NiGa5 [I4/mcm] by anisotropic Eliashberg theory in r2SCAN -> anisotropic Migdal–Eliashberg critical temperature T_c calculated with r²SCAN 0.1 K
NbPt6Ga [P4/mmm] by anisotropic Eliashberg theory in r2SCAN -> anisotropic Migdal–Eliashberg critical temperature T_c calculated with r²SCAN 0.0 K
PrPtAl [P-62m] by anisotropic Eliashberg theory in r2SCAN -> anisotropic Migdal–Eliashberg critical temperature T_c calculated with r²SCAN 4.9 K
Ta3Mo5 [Immm] by anisotropic Eliashberg theory in r2SCAN -> anisotropic Migdal–Eliashberg critical temperature T_c calculated with r²SCAN 0.0 K
ZrTi2O [Cmmm] by anisotropic Eliashberg theory in r2SCAN -> anisotropic Migdal–Eliashberg critical temperature T_c calculated with r²SCAN 0.2 K
V2AlC MAX phase [P63/mmc] by anisotropic Eliashberg theory in r2SCAN -> anisotropic Migdal–Eliashberg critical temperature T_c calculated with r²SCAN 0.3 K
HoCoGe3 [Cmmm] by anisotropic Eliashberg theory in r2SCAN -> anisotropic Migdal–Eliashberg critical temperature T_c calculated with r²SCAN 4.1 K
SrPd2Ge2 [I4/mmm] by anisotropic Eliashberg theory in r2SCAN -> anisotropic Migdal–Eliashberg critical temperature T_c calculated with r²SCAN 3.5 K [observed: superconducting temperature = 3 K (ThCr2Si2 type, polycrystal, onset, magnetic susceptibility)]